DFT results

Q: What does r2SCAN ΔSCF give for an N atom (bonded to 1 N at 1.34 Å and 3 Ti at 2.03 to 2.08 Å; 2.5 Å from the defect's centre; 0.4 Å into the electrode from the electrode's outer plane) at interstitial F (2.4 Å into the electrode from the electrode's outer plane) in a stack of monoclinic ZrO2(010) between TiN(001) electrodes with 5.5 more O per nm² (remark: atoms' shifts narrowly missed their lab check; one small model of the interface; includes a wider rearrangement of the stack; atoms move off their sites)?
A: The Fermi-level-referenced N 1s binding energy (calibrated with one measured line) is 397.68 eV and the ΔEB(N 1s) relative to the electrode-interior average without the defect is 0.51 eV.

Q: What does RPBE ΔSCF on r2SCAN+rVV10 geometries give for an N atom (in C6H14N; bonded to 2 C, and to 2 W of the surface) of the adsorbed product of the step SiH3(NiPr2) → SiH3* + NiPr2* on W(110), with half a layer of O in threefold hollows (2×1) (coverage 0.88 per nm²) (remark: its lab check passed, but had no case like this; the product may have lower forms)?
A: The N 1s BE (vs. EF, one-point calibration to experiment) is 398.01 eV.

Task: estimate the r2SCAN ΔSCF on r2SCAN+rVV10 geometries result for a surface N atom (bonded to N and 2 Si; 0.1 Å below the adsorbate-free surface's top heavy atom; one of 2 alike) beside intact adsorbed O3 on bare β-Si3N4(10-10) (coverage 0.76 per nm²) (remark: its lab check passed, but had no case like this; a bond of the surface opens; less sure, as electrons probably drifted into a level that the hole pulls down).
Answer: N 1s core-level binding energy (CLBE, from the surface's pre-adsorption vacuum level, aligned to one measured peak) 404.07 eV, N 1s binding energy shift relative to the substrate peak 0.55 eV and N 1s final-state shift vs. the substrate line -0.23 eV

Task: estimate the r2SCAN ΔSCF on r2SCAN+rVV10 geometries result for an N atom (in C8H20N2OTa; bonded to C and Ta) of the adsorbed product of the step O-Ta(NtBu)(NEt2)2* + H2O → O-Ta(NtBu)(NEt2)(OH)* + HNEt2 (earlier: Ta(NtBu)(NEt2)3 binds at O-H and loses NEt2 as HNEt2) on a-InGaZnO4 (6.9 OH/nm²) (coverage 0.86 per nm²) (remark: its lab check passed, but had no case like this; one small patch, and a learned potential made the glass; the surface is metastable, as it has a lower form; the product may have lower forms).
Answer: N 1s core-level binding energy (CLBE, from the surface's pre-adsorption vacuum level, aligned to one measured peak) 400.83 eV

Task: estimate the PBEsol ΔSCF on r2SCAN+rVV10 geometries result for an N atom (in a molecule with no bond to the surface; bonded to 2 C and Si; accepting an H bond from O; one of 2 alike) of intact adsorbed SiMe2(NMe2)2 on hydroxyl-terminated α-Al2O3(0001) at a bridging OH coverage of 15.3 nm⁻² (coverage 0.73 per nm²) (remark: its lab check passed, but had no case like this).
Answer: N 1s core-level binding energy (CLBE, from the surface's pre-adsorption vacuum level, aligned to one measured peak) 403.34 eV

Task: estimate the HSE06 ΔSCF on r2SCAN+rVV10 geometries result for an N atom (bonded to N, and to N of the surface) of intact adsorbed N2O on bare GaN(10-10) (coverage 1.01 per nm²) (remark: its lab check passed, but had no case like this).
Answer: N 1s core-level binding energy (CLBE, from the surface's pre-adsorption vacuum level, aligned to one measured peak) 404.81 eV and N 1s binding energy shift relative to the substrate peak 3.02 eV

Q: What does r2SCAN ΔSCF on r2SCAN+rVV10 geometries give for an N atom (in H3N2; bonded to 2 H and N, and to Ag of the surface) of the adsorbed product of the step N2H4 → NHNH2* + H* (N2H4 dissociates at a bond to H) on Ag(111) (clean surface) (coverage 0.87 per nm²) (remark: the product may have lower forms)?
A: The N 1s BE (vs. EF, one-point calibration to experiment) is 399.88 eV.

Task: estimate the PBEsol ΔSCF on r2SCAN+rVV10 geometries result for an N atom (in C8H26N4Sn; bonded to H, 2 C and Sn; donating an H bond to O; N-C 1.46 Å, N-Sn 2.30 Å) of reacted Sn(NMe2)4 (turned into C8H26N4Sn (with H2 from the slab, on Ge)) on Si0.5Ge0.5(100), with OH on each dimer's Si and H on its Ge, on alternate sides of the row (coverage 0.82 per nm²) (remark: its lab check passed, but had no case like this; one random arrangement of the alloy; other products may be lower).
Answer: N 1s core-level binding energy (CLBE, from the surface's pre-adsorption vacuum level, aligned to one measured peak) 403.89 eV